MnCr2TaO8 (#65) / r2SCAN+rVV10 (remark: not the ground state) / electronic density of states near the Fermi level (within about 0.4 eV): 0.237 states/eV per atom / spin polarization ratio near the Fermi energy: 99.98 % / largest on-site spin moment: 2.762 μB